Computed values

Within r2SCAN meta-GGA, osbornite (TiN) (remark: without LO-TO splitting) is found to have a top optical phonon of 520 cm-1. Within r2SCANh, SnZrS2Se2 [Cm] (biaxially strained by -3% in the (010) plane) is found to have a computed smallest direct gap of 0.627 eV.